Calculated properties

orthorhombic (Pca2_1) HfO₂(001) ferroelectric capacitor with Mo(110) electrodes at zero bias, 8 cation planes thick, bcc Mo strained to fit the film, abrupt single-domain model, polarization counted from cubic fluorite, with 1/2 O added for each outermost cation at its top interface, polarized away from the top interface | LDA on r2SCAN+rVV10 geometries (remark: the same calculation in HSE06 missed its lab check) | E_C − E_F at the interface that the polarisation points away from: 1.41 eV | conduction-band offset from the electrode Fermi level (P toward the interface): 2.00 eV | Schottky barrier for holes Φ_Bp (P away from the contact): 2.92 eV | p-type SBH (polarization into the interface): 2.33 eV
a shorted capacitor of polar (Pca21) Hf0.5Zr0.5O2 (001) between O-ended RuO2(100) electrodes, 8 cation planes thick, ordered alloy, rutile RuO2 strained to fit the film, abrupt single-domain model, polarization counted from cubic fluorite, with 1 O added for each outermost cation at its top interface, polarized away from the top interface | PBEsol on r2SCAN+rVV10 geometries (remark: the same calculation in HSE06 missed its lab check; sensitive to spin) | E_C − E_F at the interface that the polarisation points away from: 3.41 eV | conduction-band offset from the electrode Fermi level (P toward the interface): 1.73 eV | Schottky barrier for holes Φ_Bp (P away from the contact): 0.63 eV | p-type SBH (polarization into the interface): 2.31 eV
orthorhombic (Pca2_1) Hf₀.₅Zr₀.₅O₂(001) ferroelectric capacitor with N-terminated TiN(111) electrodes at zero bias, single-domain ordered-alloy slab with 8 cation planes, rock-salt-structured TiN strained to match it, abrupt contacts, P = 0 for cubic fluorite | HSE06 band edges on the r2SCAN+rVV10 line-up (remark: this method missed its lab check; an electrode reconstructed) | E_C − E_F at the interface that the polarisation points away from: 3.17 eV | conduction-band offset from the electrode Fermi level (P toward the interface): 4.68 eV | Schottky barrier for holes Φ_Bp (P away from the contact): 2.64 eV | p-type SBH (polarization into the interface): 1.13 eV
orthorhombic (Pca2_1) Hf₀.₅Zr₀.₅O₂(001) ferroelectric capacitor with Mo(110) electrodes at zero bias, 8 cation monolayers, chemically ordered alloy, epitaxially strained bcc Mo, ideal abrupt monodomain, nonpolar reference cubic fluorite, Al substituted for the electrode metal in the plane next to the film at the top interface, P pointing into the top interface | r2SCAN+rVV10 (remark: the same calculation in HSE06 missed its lab check) | E_C − E_F at the interface that the polarisation points away from: 1.44 eV | conduction-band offset from the electrode Fermi level (P toward the interface): 0.52 eV | Schottky barrier for holes Φ_Bp (P away from the contact): 3.14 eV | p-type SBH (polarization into the interface): 4.06 eV
a shorted capacitor of wurtzite Al0.67Sc0.33N (0001) between Pt(111) electrodes, 8 cation planes thick, ordered alloy with zigzag chains of the rarer cation, fcc Pt strained to fit the film, single domain, with 1/3 O added for each outermost cation at its top interface, polarized away from the top interface | TASK on r2SCAN+rVV10 geometries (remark: the same calculation in HSE06 missed its lab check; an interface reacted) | E_C − E_F at the interface that the polarisation points away from: 1.93 eV | conduction-band offset from the electrode Fermi level (P toward the interface): 2.73 eV | Schottky barrier for holes Φ_Bp (P away from the contact): 2.13 eV | p-type SBH (polarization into the interface): 1.33 eV
orthorhombic (Pca2_1) ZrO₂(111) ferroelectric capacitor with Ru(0001) electrodes at zero bias, 10 cation layers, hexagonal close-packed Ru strained into lattice match with the film, sharp-interface monodomain model, P relative to Fm-3m fluorite | HSE06 band edges on the r2SCAN+rVV10 line-up (remark: this method missed its lab check) | E_C − E_F at the interface that the polarisation points away from: 2.04 eV | conduction-band offset from the electrode Fermi level (P toward the interface): 2.29 eV | Schottky barrier for holes Φ_Bp (P away from the contact): 3.48 eV | p-type SBH (polarization into the interface): 3.23 eV
polar tetragonal (P4mm) PbZr₀.₅Ti₀.₅O₃(001) slab between the (001) faces of two short-circuited chromium electrodes, 16 cation planes thick, ending in (Zr,Ti)O2 below and PbO above, ordered alloy, bcc Cr strained to fit the film, abrupt single-domain model, polarized away from the top interface | spin-polarized r2SCAN+rVV10 on geometries relaxed without spin (remark: the same calculation in HSE06 missed its lab check; sensitive to spin; carriers spilled into the film in r2SCAN+rVV10, so barriers and fields reflect a pinned band edge, not the interface; electrons in the film probably pin an interface's barrier) | E_C − E_F at the interface that the polarisation points away from: 0.23 eV | conduction-band offset from the electrode Fermi level (P toward the interface): -0.12 eV | Schottky barrier for holes Φ_Bp (P away from the contact): 2.57 eV | p-type SBH (polarization into the interface): 2.92 eV